ωB97M-V/SMD//B3LYP-D4 gives the third saddle point along the reaction coordinate for Ge–O cleavage by HF2⁻ in water (GeO2 modeled as a Ge(OH)3-OGe(OH)3 cluster) (6 further explicit waters, etchant at 1 mol/L, associative path; at this point: Ge-O breaks) (remark: the vibrations don't confirm a saddle) a Ge–O(leaving group) Wiberg bond index of 0.11, a q_IAO(central Ge) of 1.81 e and an IAO atomic charge on the departing O atom of -0.85 e.
ωB97M-V/SMD//B3LYP-D4 predicts that the second transition state of Ge-O bond rupture in the wet etching of GeO2 by aqueous HF2⁻ (cluster model Ge(OGeH3)(OH)2-OGeH3) (3 further explicit waters, etchant at 1 mol/L, associative path; at this point: H transfer) has a Ge–O(leaving group) Wiberg bond index of 0.52, a q_IAO(central Ge) of 1.74 e and an IAO atomic charge on the departing O atom of -0.87 e.